First-principles data

Crystal; Symmetry; System; Method; Remark; Result; expt.
SnMoS4; P-6m2, no. 187; (0001)-plane biaxial strain: -2%; LDA; -; lowest Γ-point phonon frequency excluding acoustic modes (imaginary reported as negative) 38.67 cm-1; -
yttrium(III) chloride (YCl3); -; atomically thin sheet, biaxial in-plane strain ε = -0.75%; LDA (VWN); -; calculated minimum direct band gap 4.886 eV; -
Mg3InGaO6; R3m; -; PBEsol; -; mean atomic volume 11.8 Å³ per atom; -
Pd2Ag; Cmcm, no. 63; at 8 GPa; vdW-DF-C09; -; N(E) within ~0.2 eV of EF 0.854 states/eV per atom; -
GeHf2O6; C222, no. 21; (100)-plane biaxial strain: +0.5%; PBE; without LO-TO splitting; ω_max(Γ) 951 cm-1; -
Ga4P2AsSb; P-42m, no. 111; -; r2SCAN; doubtful: it includes the strain energy of another functional's geometry; formation energy -0.37 eV per atom; -
In4Se3S; -; atomically thin sheet, biaxial in-plane strain ε = +2.4%; PBE; -; "energy relative to the unstrained structure 7.666 meV atom⁻¹; average in-plane stress (tensile positive) 1.403 N/m"; -
Co3Fe2Ni; Pmm2, no. 25; -; r2SCAN; doubtful: it includes the strain energy of another functional's geometry; formation energy 0.00 eV per atom; -
RhAl; P63/mmc; -; PBEsol; -; "ρ_calc 7.826 g/cm^3; mean distance to the closest neighbouring atom 2.559 Å; unit-cell parameter a 2.848 Å; cell length c 7.844 Å; average nearest-neighbor distance at the 12-coordinate Rh site 2.704 Å"; RhAl (Pm-3m): density = 8.1 g/cm³ (X-ray)
FeCu2; Fm-3m, no. 225; -; PBEsol; -; calculated bandgap 0.00 eV; -
InBN2; P-4m2; +1% uniaxial strain along [110]; PBE; -; mean atomic volume 10.2 Å³ per atom; -
Co2Ni2GeSi3; Pm, no. 6; (001) biaxial strain, ε∥ = +3%, ε⊥ = 0; PBEsol; -; calculated bandgap 0.00 eV; -